DFT results

gas-phase dissociative ionization e⁻ + SiCl2(OMe) → SiCl(OMe) + Cl⁺ + 2 e⁻ | ωB97M-V//ωB97X-D3(BJ) (remark: not checked against measurements) | thermochemical onset at 0 K: 15.54 eV
amorphous InGaZnO4 of low density (5.24 g/cm³), Ga atom (neighbours O at 1.83, 1.86 and 1.96 Å; H at 1.55 Å; nearest metal Ga at 3.06 Å; 1.55 Å from the defect) at an O vacancy holding one H (charge -1; as H on metal; the missing O was bonded to 2 Ga and 1 Zn; nearest metals Ga at 2.0 Å, Ga at 2.2 Å, In at 2.6 Å, Zn at 2.6 Å and Ga at 3.3 Å) | LAK ΔSCF on r2SCAN geometries (remark: not checked against measurements; a learned potential made the glass; it may ionize in a larger cell; metals trap two of the electrons, and in HSE06 such forms are almost never as stable as charge +1; without the cell's charged background, about 0.2 eV higher per unit of positive charge) | ΔBE(Ga 2p) relative to the Ga mean in the defect-free film: -0.36 eV